Ba3CrZr2O9 [C2/m] was studied in r2SCAN+U, where its mean electron mass equals 1.30 m_e. Within r2SCAN+rVV10, C7H6MnN4O2 [P21/c] is found to have a mean electron mass of 3.50 m_e. Within DFT (r2SCAN), Na2Ag2CuCl6 [C2/m] is found to have a mean electron mass of 13.00 m_e. Na3Li3ZnF8 [R-3m] was studied in DFT (r2SCAN), where its mean electron mass equals 0.64 m_e. Within r2SCAN+U+rVV10, AgMn2Cl8 [P-1] is found to have a mean electron mass of 48.00 m_e. Within DFT (r2SCAN), K2CrPu3O12 [C2/m] is found to have a mean electron mass of 2.80 m_e. C10H14GeN6O4 [C2/c] was studied in r2SCAN+rVV10, where its mean electron mass equals 3.50 m_e. GaAlVF6 [P312] was studied in r2SCAN+U, where its mean electron mass equals 1.10 m_e. Tb3CuSiS7 [P63] was studied in DFT (r2SCAN), where its mean electron mass equals 0.82 m_e. Within r2SCAN+rVV10, Cs2Cd2AsP [P4mm] is found to have a mean electron mass of 0.27 m_e. LiTlPo [P4/nmm] was studied in r2SCAN+rVV10, where its mean electron mass equals 0.24 m_e. Ag2(NO3)Br [Pnma] was studied in DFT (r2SCAN), where its mean electron mass equals 1.30 m_e.